ordered PdNi₃Ge₃.₅Si₀.₅ (Pm, No. 6), +1% biaxial (001) strain at constant perpendicular cell length | r²SCAN | mean distance to the closest neighbouring atom 2.362 angstrom | shortest Ni–X distance (X in the first shell) 2.242 angstrom | longest center-to-vertex distance in the Ni coordination polyhedron 2.928 angstrom
ordered W₀.₂₅Mo₀.₇₅S₂ (Pmm2, No. 25), +3% biaxial (010) strain at constant perpendicular cell length | PBE+D3(BJ) | mean distance to the closest neighbouring atom 2.422 angstrom | shortest W–X distance (X in the first shell) 2.418 angstrom | longest center-to-vertex distance in the W coordination polyhedron 2.426 angstrom
Mo₂Nb₂Hf₂C₅ (Cm, No. 8), +1.6% biaxial (001) strain at constant perpendicular cell length | r²SCAN | mean distance to the closest neighbouring atom 2.127 angstrom | shortest Nb–X distance (X in the first shell) 2.103 angstrom | longest center-to-vertex distance in the Nb coordination polyhedron 2.340 angstrom
Ag5CuSn2 (Pm), +2.4% biaxial strain in the (001) plane, other dimensions held | r²SCAN | mean distance to the closest neighbouring atom 2.918 angstrom | shortest Ag–X distance (X in the first shell) 2.874 angstrom | longest center-to-vertex distance in the Ag coordination polyhedron 3.102 angstrom
B₆N₅P (Cm, No. 8), +2.4% biaxial (001) strain at constant perpendicular cell length | GGA-PBE | mean distance to the closest neighbouring atom 1.621 angstrom | shortest P–X distance (X in the first shell) 1.817 angstrom | longest center-to-vertex distance in the P coordination polyhedron 1.881 angstrom
BiSbTe₃, 2D sheet | GGA-PBE | mean distance to the closest neighbouring atom 3.081 angstrom | distance between the outermost atomic planes 7.492 angstrom | lattice constant a 4.372 angstrom | average distance from the Te site to its first coordination shell 3.146 angstrom
SnSeTe, 2D sheet, in the unit cell of MoSeTe | GGA-PBEsol | mean distance to the closest neighbouring atom 2.961 angstrom | distance between the outermost atomic planes 5.002 angstrom | mean bond length between the Sn site and its 6 nearest neighbours 3.065 angstrom
InBiSe₂Te, 2D sheet, both in-plane lattice constants changed by -0.5% | GGA-PBEsol | mean distance to the closest neighbouring atom 2.826 angstrom | distance between the outermost atomic planes 6.991 angstrom | shortest In–X distance (X in the first shell) 2.689 angstrom | longest center-to-vertex distance in the In coordination polyhedron 2.689 angstrom
PdPtGeSi (Pm, No. 6), +2.4% [100] uniaxial strain, lateral dimensions fixed | r²SCAN | mean distance to the closest neighbouring atom 2.460 angstrom | shortest Ge–X distance (X in the first shell) 2.509 angstrom | longest center-to-vertex distance in the Ge coordination polyhedron 2.990 angstrom
BaSrHf2O6 (Fm-3m) | r²SCAN (remark: doubtful: the cell's symmetry or starting geometry may have kept it from a lower structure) | mean distance to the closest neighbouring atom 2.246 angstrom | lattice constant a 8.297 angstrom | mean bond length between the Sr site and its 4 nearest neighbours 2.933 angstrom
Ni₅Co₃Si₈ (Pm, No. 6), +2% [001] uniaxial strain, lateral dimensions fixed | GGA-PBE | mean distance to the closest neighbouring atom 2.295 angstrom | shortest Co–X distance (X in the first shell) 2.267 angstrom | longest center-to-vertex distance in the Co coordination polyhedron 2.790 angstrom
SrGa2Se4 (Cccm), +2.4% biaxial strain in the (010) plane, other dimensions held | r²SCAN | mean distance to the closest neighbouring atom 2.558 angstrom | shortest Ga–X distance (X in the first shell) 2.423 angstrom | longest center-to-vertex distance in the Ga coordination polyhedron 2.457 angstrom